DFT results

diffusion of the pair of substitutional Mo and a vacancy on Al sites along the (112)[1-10] symmetric tilt grain boundary in θ-CuAl2 / DFT (r2SCAN) (remark: not checked against measurements; the defect's lowest form includes an antisite, and might come apart) / energy of the defect at the boundary minus that of the same defect in bulk CuAl2 -1.04 eV